First-principles data

stepped Cl-covered Si(001)-(2×1) with SB steps of the rebonded type, reaction Si2H6(g) + Cl* → SiH3* + SiH3Cl(g) (exchange with a surface group; the two bonds swap partners) at a surface Si atom that is rebonded to a step, in-plane supercell area 4.73 nm²
functional: HSE06-D3(BJ)//r2SCAN+rVV10 with a ωB97M-V cluster correction
remark: not checked against measurements
activation energy from the adsorbed state: 2.34 eV
transition-state energy relative to the separated reactants: 1.96 eV

amorphous SiO2 with 4.1 OH per nm², carrying the product of O-H* + RuCpEt(CO)2 → O-Ru(C5H5)(CO)2* + C2H6, reaction Ru(C5H5)(CO)2* + H2 → RuH(CO)2* + CpH, in-plane cell area 1.45 nm²
functional: r2SCAN+rVV10
remark: not checked against measurements; one patch of a glass that a learned potential made; the precursor's own reaction is doubtful; the slab has a lower form
activation barrier from the adsorbed state: 1.91 eV
transition-state energy relative to the separated reactants: 1.81 eV
ΔE, separated reactants → separated products: 1.30 eV